Ni at one Si site 5.1 Å deep in the Si-terminated C49-TiSi₂(021) slab, a < c < b axis convention by rev-vdW-DF2 (remark: the real surface would probably be partly covered by its own adatoms) => vertical position of Ni above the clean surface's outermost atoms -5.21 Å, Δr(Ni) relative to the lattice site 0.18 Å, distance between Ni and the closest Si atom 2.40 Å, distance between Ni and the closest Ti atom 2.62 Å, net charge on nickel (Bader partitioning) -0.55 e, maximum displacement of the host atoms 0.16 Å